First-principles data

crystal & system & method & remark & result \\
\hline
Ru(CO)₄ + CH₃OH → RuH(CH₃O)(CO)₄ (gas phase, oxidative addition) & - & PW6B95-D3(BJ)//ωB97X-D3(BJ) & the same calculation in ωB97M-V missed its lab check on activation energies & ΔH‡(298 K) relative to separated reactants on the singlet surface 81.2 kJ mol⁻¹ \\
In-Ga-Zn oxide (amorphous, 2:1:1 metal atomic ratio) & O atom (bonded to 3 In and 1 Ga; 3.65 Å from the defect) at an O vacancy (charge +2; the missing O was bonded to 3 In; nearest metals In at 2.2 Å, In at 2.5 Å, Ga at 2.7 Å, Zn at 2.7 Å and Zn at 2.8 Å) & r²SCAN & such values missed their lab check; a learned potential made the glass; includes a lasting rearrangement of the glass & electric quadrupole coupling constant C_Q of the O-17 nucleus 3.43 MHz; asymmetry parameter η of the electric field gradient tensor 0.52 \\
aqueous equilibrium [Cu(CN)3]²⁻ + CN⁻ ⇌ [Cu(CN)4]³⁻ & ligand, in any protonation state: cyanide & r2SCAN-D4/SMD//B3LYP-D4 with no outer waters & the same calculation in ωB97M-V/SMD missed its lab check; the method's mean absolute error on like measurements is 8.8 log units & log₁₀ K_bind (25 °C) 3.0 \\
bare (100) face of TiN & reaction Et2S → C4H9S* + H* (by C-H scission, on the surface's metal atoms; Et2S = diethyl sulfide), 1.16 nm² supercell, gas pressure 10 Pa & transition-state theory on rev-vdW-DF2//r2SCAN+rVV10 & this method missed its lab check on sticking probabilities; with estimated vibrations & lg(k/s⁻¹) for the reaction starting from the adsorbed state, 250 °C -0.5 \\
H-terminated Si(100)-(2×1) (one H per dimer atom) after addition of 1.7 HCl per nm² & recoil ejection of Cl from the surface, chlorine at the very top of the slab, attached through 1 Cl–Si bond, recoiling perpendicularly outward, 0 K, 1.18 nm² cell & r²SCAN & Bader's method divides the host's own bonds unreliably & pre-recoil average Bader net charge of the silicon atoms bonded to it 0.63 e \\
antipolar HfO₂, orthorhombic, SG 61 (Pbca) & epitaxial constraint: polar phase (111), biaxial strain +2%, orientation chosen by lowest energy for this phase & LDA & not checked against measurements & calculated band gap 4.13 eV \\
loss of one H atom from adsorbed SiH₂ to the Ru(0001) surface, leaving SiH* and H* & - & RPBE//rev-vdW-DF2 & not checked against measurements & ΔE_rxn (species adsorbed separately) -0.09 eV \\
the gas-phase reaction Ru(EtCp)Me(CO)2 + H2 → RuHMe(CO)2 + EtCpH & - & PBE0-D3(BJ) & - & magnitude of the imaginary vibrational frequency at the first-order saddle point 1449 cm-1; d(H-H) of the breaking bond in the transition state 1.105 Å; r‡(Ru···C), breaking 3.244 Å; TS C-H bond distance (bond being made) 1.359 Å; TS Ru-H bond distance (bond being made) 1.745 Å \\